an O vacancy near the interface of amorphous Al2O3 on bixbyite In2O3(001), 5.2 Å into the amorphous Al2O3 from interface 1 by HSE06 hybrid DFT (remark: one site in one model; one charge is only metastable; the defect moves or rebonds away from this site; this method missed its lab check) → ε(+1/0) − E_VBM of bixbyite In2O3 4.15 eV